- Hf2ZrTi2S10 [C2/m]: SevenNet-0+D3(BJ) (machine-learned potential) bulk modulus B_0 46 GPa
- PtCoNi2Si2 [P4mm]: GGA-PBEsol bulk modulus B_0 229 GPa
- V4Ru8GaSi3 [Pmmm]: MACE-MPA-0 (machine-learned potential) bulk modulus B_0 269 GPa
- Y3Au2Zn3 [Cmcm]: GGA-PBEsol bulk modulus B_0 84 GPa
- Li2NbVSe4 [P-6m2]: SevenNet-0 (machine-learned potential) bulk modulus B_0 50 GPa
- WFe2Al [P4/mmm]: SevenNet-0 (machine-learned potential) bulk modulus B_0 167 GPa
- ordered Zr0.5Hf0.5O2 [I41/a]: N12 bulk modulus B_0 200 GPa
- Sn5Te7 [P-3m1]: DFT-LDA bulk modulus B_0 44 GPa